When an O atom (bonded to 1 In, 1 Ga and 2 Zn; 3.72 Å from the defect) at an O vacancy (charge 0; the missing O was bonded to 1 In, 1 Ga and 1 Zn; nearest metals In at 1.7 Å, Zn at 2.0 Å, Ga at 2.1 Å, Zn at 2.8 Å and Ga at 3.1 Å) in amorphous InGaZnO4 cooled from the melt at 3 K/ps is calculated with r2SCAN (remark: not checked against measurements; a learned potential made the glass; it may ionize in a larger cell; with the core hole its sign may differ), the initial-state O 1s binding-energy shift (relative to its element's mean in the defect-free film) is 0.22 eV and the initial-state O 1s binding-energy shift (relative to the same atom without the defect) is -0.11 eV.

We ran r2SCAN on an In–C defect pair (In_Hf–C_O) in baddeleyite-type HfO2 (charge +3, at a 3-fold site of O, C1 symmetry, atom: the defect's C, with 3 O, 1 In and 2 Hf as neighbours) (remark: the structure may be metastable in r2SCAN) and found that its single-atom (Einstein) wavenumber (stiffest axis, with all other atoms held) is 941 cm-1, its single-atom (Einstein) wavenumber (middle axis, with all other atoms held) is 830 cm-1 and its single-atom (Einstein) wavenumber (softest axis, with all other atoms held) is 735 cm-1.

We ran DD-PBE0 on a V_O+2H complex in a-InGaZnO (In:Ga:Zn = 5:1:3) (Fermi level at the conduction band minimum (CBM), statistics over 6 possible electron trap sites) (remark: a learned potential made the glass; not checked against measurements) and found that its share of sites whose stable charge is +2 is 100 %.

When the reaction [O]* + MoCl5 → Cl* + [O]MoCl4* at a full inhibitor layer of pivalic acid (bound by tBuCOOH → C5H9O* + O* + ½ H2; 2.6 per nm²) on bare Mo(110) (1.54 nm² cell, gas at 10 Pa) is calculated with transition-state theory on optB88-vdW//r2SCAN+rVV10 (remark: not checked against measurements; from a constrained structure, not a true saddle; the adsorbed precursor is ionized, so this holds only at about one per cell; the rate leaves out the wait in a deeper state, so may be far too fast; the top may be a constrained point on the way into the layer; with estimated vibrations), the log10 of the rate constant of the reaction from the adsorbed state in s⁻¹ (400 °C) is 9.0.

We ran LDA on Gd-Nb co-doped m-HfO2 (P21/c), 3.12 cat% Gd and 3.12 cat% Nb (zero stress, one Hf30GdNbO64 special quasirandom structure (SQS)) (remark: not checked against measurements) and found that its shortest edge of the pseudocubic cell is 5.056 Å, its middle edge of the pseudocubic cell is 5.150 Å and its longest edge of the pseudocubic cell is 5.217 Å.

We ran HSE06 on a Ga atom occupying a Hf lattice site (Ga_Hf) in ordered Hf0.5Zr0.5O2 [Pc] (overall spin moment 2 μB when the defect charge is +1, 1 μB when it is 0, metastable arrangement when it is +1) (remark: the same atoms are lower as another defect; the host also self-traps holes; such energies were too low in their lab check) and found that its vertical photoionization energy (hole release from charge +1) is 1.72 eV.

We ran r2SCAN on r2SCAN+rVV10 geometries on a C atom (bonded to H and 2 C; one of 4 alike) of intact adsorbed MgCp2 on Si(100)-p(2×2) (clean, buckled dimers) (surface coverage 0.85 nm⁻²) (remark: partly dissociated, with a bond stretched by over 18%; less sure, as electrons probably drifted into a level that the hole pulls down) and found that its Bader charge of C (with the core hole, counting its charge) is -1.24 e and its adsorbate's gain of Bader electrons with the core hole (which overstates the charge transfer) is 0.38.

When 3-hexyne adsorbed on amorphous Al2O3 with 7.2 OH per nm² (1.11 nm² cell) is calculated with transition-state theory on rev-vdW-DF2//r2SCAN+rVV10 (remark: not checked against measurements; includes a surface proton's move; one patch of a glass that a learned potential made; the slab has a lower form), the Arrhenius activation energy of molecular desorption (250 °C) is 0.58 eV, the log10 of the rate constant of molecular desorption in s⁻¹ (150 °C) is 10.0, the log10 of the rate constant of molecular desorption in s⁻¹ (250 °C) is 11.3, the log10 of the rate constant of molecular desorption in s⁻¹ (350 °C) is 12.2 and the log10 of the rate constant of molecular desorption in s⁻¹ (450 °C) is 12.8.